Computed values

## CaAu6In (Pm-3)
r²SCAN results
lightness (L*): 80
CIE 1976 a* coordinate: 2
CIELAB b*: 8
chroma C*: 8